WRu3(0001) (P-6m2), slab: large / RPBE / adsorption energy of N by RPBE -1.07 eV / adsorption energy of O by RPBE -0.41 eV / adsorption energy of N less that of O by RPBE -0.66 eV
Co16BeAl15 (Cmmm) / DFT (r2SCAN) / volume 11.2 Å³/atom
magnesium oxide (P6_3/mmc) / DFT (r2SCAN) / density 3.59 g/cm³ / energy above competing phases 33 meV/atom / cohesive energy 5.22 eV/atom; vs lab value: MgO (Fm-3m): density = 3.5 g/cm³ (pore-free), cohesive energy = 1000 kJ/mol
Mg8Hg4Ti8O11 (R-3m), (0001) surface / DFT (r2SCAN) / surface energy 0.26 J/m2